{"compound": "orthorhombic CsLiTlVO4", "space_group": "No. 36", "method": "HSE06", "calculated Eg [eV]": 5.16}
{"compound": "Ca2MgTl3", "space_group": "P4/mmm", "method": "PBE", "net magnetization [μ_B/atom]": 0.00}